DFT results

elementary step CoH(PF$_{3}$)* + * → CoH* + PF$_{3}$* on Co(0001)
functional: optB88-vdW//rev-vdW-DF2
remark: this method puts whole depositions too far uphill; a ligand is bound by another atom than usual
reaction energy relative to isolated adsorbed species, without coadsorbate interactions: 0.06 eV

Cl-terminated Si(100)-(2×1), one Cl per surface dimer atom, reaction Cl* + SiH4 → H* + SiH3Cl, cell footprint 1.18 nm²
functional: ωB97M-V//r2SCAN+rVV10
remark: not checked against measurements
energy of the separated products relative to the separated reactants: -0.02 eV

the reaction CH3N(CH3)CH2CN(CH3)CH3* → CH3N(CH2)CH2CN(CH3)CH3* + H* on Ni(111)
functional: optB88-vdW//rev-vdW-DF2
remark: not checked against measurements
reaction energy relative to isolated adsorbed species, without coadsorbate interactions: -0.04 eV

amorphous SiO2 with 4.1 OH per nm², reaction O-H* + SiH3Cl → O-SiH2Cl* + H2, 1.45 nm² cell
functional: r2SCAN+rVV10
remark: not checked against measurements; one patch of a glass that a learned potential made; the slab has a lower form
final-state energy with products adsorbed, relative to reactants at infinite separation: -0.98 eV
energy of the separated products relative to the separated reactants: -0.93 eV
overall reaction energy, separated reactants to separated products (annealed surface): -1.14 eV
by-product desorption energy: 0.05 eV

amorphous Al$_{2}$O$_{3}$ surface bearing 7.2 OH groups per nm², reaction [C6H5N]H* + Ru(EtCp)2 → [C6H5N]Ru(EtCp)* + EtCpH (Ru(EtCp)2 = bis(ethylcyclopentadienyl)ruthenium) at a full inhibitor layer of aniline (bound by aniline + OH* → C6H6N* + H2O; 4.5 per nm²), less one molecule per cell,, cell footprint 1.11 nm²
functional: rev-vdW-DF2//r2SCAN+rVV10
remark: not checked against measurements; one patch of a glass that a learned potential made; the slab has a lower form
final-state energy with products adsorbed, relative to reactants at infinite separation: 2.33 eV
energy of the separated products relative to the separated reactants: 2.15 eV

sp²-bonded amorphous phase of BN, reaction B-N + H2 → B-H + H-N of one molecule with one B-N bond, one bond chosen as representative, 1.46 Å long, coordination 3 N at the attacked B and 3 B at the leaving N, angles to the bond at that N 119° and 129°
functional: r2SCAN on r2SCAN+rVV10 geometries
remark: the same calculation in r2SCAN+rVV10 missed its lab check on reaction energies; the glass is a bond-switching model; the attacked bond doesn't fully break
net reaction energy E$_{rxn}$ (reference: molecule in vacuum and empty glass matrix, negative values favorable): 0.88 eV

clean MgO(100), etch step COF2(g) → COF (on 1 Mg and 1 O) + F (on 2 Mg) (COF2 breaking its C-F bond), computational cell spanning 1.41 nm² in the surface plane
functional: RPBE//r2SCAN+rVV10
remark: not checked against measurements; the product is barely a minimum
E(product) − E(separated reactants): -0.21 eV

Rh(111) bearing 1.0 terrace Br per nm², etch step *RhBr2 + *Br → RhBr3(g) (the Rh is an adatom, and takes Br from the terrace), simulation cell with a 0.99 nm² cross-section parallel to the surface
functional: RPBE//r2SCAN+rVV10
remark: not checked against measurements; its electronic state is in doubt; r2SCAN+rVV10's magnetism here may be an artefact; the product is barely a minimum
ΔE$_{rxn}$ (to adsorbed products): 0.26 eV